Computed values

[r2SCAN] Mg2NiS3O (space group Amm2): energy of formation = -1.22 eV/atom